free-standing (1̄11) slab of monoclinic (P21/c) Hf₀.₅Zr₀.₅O₂ with 3 cation layers, layered order with Hf and Zr each on every other plane, no surface passivation
functional: HSE06 on r²SCAN+rVV10 geometries
remark: not checked against measurements; the k-mesh can miss a band edge
E_vac − E_VBM averaged over both surfaces: 7.54 eV
mean of the top- and bottom-surface EAs: 2.28 eV
calculated VBM–CBM gap (counting any surface states): 5.26 eV